Computed values

Y3AgZn2 (P4/mmm) by LDA -> volume per atom 21.2 A^3/atom